DFT results

r²SCAN run on F on O's site in amorphous InGaZnO4, at an O site originally bonded to Ga at 1.84 Å, Zn at 1.96 Å, In at 2.19 Å (remark: a learned potential made the glass; not checked against measurements; one site in one model; in a larger cell the conduction band may take its electrons) finished: transition level ε(−/+) measured down from the CBM = -1.37 eV